Simulation summary

the reaction HCOOH* → HCO* + OH* on Ru(10-15) precovered with 5.9 C2H5 per nm², 1.35 nm² cell by rev-vdW-DF2 (remark: the layer has a lower arrangement that the search missed; the barrier may be too high, as the path starts above the reactants' lowest state; the layer rearranges into a higher form than its reference, and a lower one may exist; the search may have missed a lower arrangement of the layer) -> C-O distance in the transition state (breaking bond) 1.61 Å, magnitude of the transition state's imaginary frequency (rigid slab) 74 cm-1, net Bader charge on the adsorbate in the transition state -0.75 e, zero-point correction to the forward barrier -0.03 eV
dissociation of adsorbed CCO into adsorbed C2 and O on CHC-precovered Rh(211) (3.7 CHC per nm²), cell cross-section 1.07 nm^2 by rev-vdW-DF2 (remark: the barrier may be too high, as the path starts above the reactants' lowest state; the layer rearranges into a higher form than its reference, and a lower one may exist) -> C-O distance in the transition state (breaking bond) 2.13 Å, magnitude of the transition state's imaginary frequency (rigid slab) 316 cm-1, net Bader charge on the adsorbate in the transition state -1.18 e, zero-point correction to the forward barrier -0.06 eV
decomposition of surface-bound HCHO to surface-bound CH$_{2}$ and O on Mo(110) with 8.9 coadsorbed Cl atoms per nm², cell cross-section 1.12 nm^2 by rev-vdW-DF2 (remark: the layer rearranges into a higher form than its reference, and a lower one may exist) -> C-O distance in the transition state (breaking bond) 1.82 Å, magnitude of the transition state's imaginary frequency (rigid slab) 510 cm-1, net Bader charge on the adsorbate in the transition state -1.09 e, zero-point correction to the forward barrier -0.06 eV